Calculated properties

## Ta3ZrTi2N6 (P4/mmm)
r²SCAN results
atomic volume: 11 Å³ per atom

## ordered Hf0.5Zr0.5Zn (Fm-3m)
MACE-MPA-0 (machine-learned potential) results
E_form: -0.2 eV/atom